Crystal; Case; Theory; Remark; Fermi-referenced Ru 3d5/2 XPS binding energy calibrated to a single measured peak [eV]; Ru 3d5/2 binding energy shift relative to the substrate peak [eV]
bare Ru(0001); "surface Ru atom (bonded to 9 Ru, and to O of the adsorbate; level with the adsorbate-free surface's top heavy atom) beside reacted SOCl2 (split into OS (on Ru) and 2 × Cl (on Ru)), coverage 0.99 per nm²"; PBEsol ΔSCF on r²SCAN+rVV10 geometries; other products may be lower; 279.94; -0.05